DFT results

We ran r²SCAN on O at an interstitial site of the Σ5 (310)[001] symmetrical tilt boundary in CsCl-structured IrAl (lowest-energy site, one solute atom per 0.85 nm²) and found that its d_min(O-Al) at the O solute is 1.77 angstrom, its Bader charge on the O solute atom is -1.74 e and its Voronoi volume VV of solute O is 11.4 Å^3.

When the reaction Ga(HCOO)2* + F* → Ga vacancy + GaF(HCOO)2(g) at a top Ga atom (originally bonded to 5 F) on GaF3(01-12) at its fivefold site (2.01 nm² cell) is calculated with ωB97M-V//r²SCAN+rVV10 (remark: not checked against measurements; a state may be metastable), the desorption energy (E_des) of the etch product is 5.52 eV.

When trimethylamine adsorbed on amorphous Si3N4 with 4.3 NH2 and 4.3 NH per nm² (1.16 nm² cell, gas at 10 Pa) is calculated with transition-state theory on ωB97M-V//r²SCAN+rVV10 (remark: not checked against measurements; one patch of a glass that a learned potential made; the slab has a lower form), the base-10 logarithm of the equilibrium fractional coverage of the intact adsorbate at 250 °C, without reactions is -6.7.

When the isolated neutral S–Lu diatomic system (ΔE = E_pair − ΣE_atom, lowest electronic state identified) is calculated with scalar-relativistic PBE0 (remark: not checked against measurements), the interaction energy at a separation of 1.2 Å is 49.61 eV, the interaction energy at a separation of 1.3 Å is 31.76 eV, the interaction energy at a separation of 1.4 Å is 19.91 eV, the interaction energy at a separation of 1.5 Å is 11.57 eV, the interaction energy at a separation of 1.6 Å is 5.600 eV and the interaction energy at a separation of 1.8 Å is -1.413 eV.